amorphous SiO₂ film surface with an areal OH density of 4.1/nm², reaction O-[C5H13O2Si]* + MoCl5 → O-MoCl4* + [C5H13O2Si]Cl at a full inhibitor layer of trimethoxy(propyl)silane (bound by Si(nPr)(OMe)3 + H* → SiC5H13O2* + CH4O; 2.8 per nm²), less one molecule per cell,, 1.45 nm² cell, gas at 10 Pa by transition-state theory on rev-vdW-DF2//r²SCAN+rVV10 (remark: not checked against measurements; one patch of a glass that a learned potential made; the slab has a lower form; with estimated vibrations) => common logarithm of the net per-site reaction rate in s⁻¹ at 250 °C, competition from other reactions ignored -14.7, common logarithm of the net per-site reaction rate in s⁻¹ at 400 °C, competition from other reactions ignored -11.6, common logarithm of the net per-site reaction rate in s⁻¹ at 550 °C, competition from other reactions ignored -9.7
amorphous Si3N4 with 4.3 NH2 and 4.3 NH per nm², reaction NH2* + MeSO3H → O3SMe* + NH3 (MeSO3H = methanesulfonic acid), 1.16 nm² cell, gas at 10 Pa by transition-state theory on ωB97M-V//r²SCAN+rVV10 (remark: r2SCAN+rVV10 missed its lab check on sticking probabilities; its edge-sharing tetrahedra may be unusually reactive; one patch of a glass that a learned potential made; the slab has a lower form) => common logarithm of the net per-site reaction rate in s⁻¹ at 150 °C, competition from other reactions ignored 4.4, common logarithm of the net per-site reaction rate in s⁻¹ at 250 °C, competition from other reactions ignored 3.9, common logarithm of the net per-site reaction rate in s⁻¹ at 350 °C, competition from other reactions ignored 3.2, common logarithm of the net per-site reaction rate in s⁻¹ at 450 °C, competition from other reactions ignored 2.7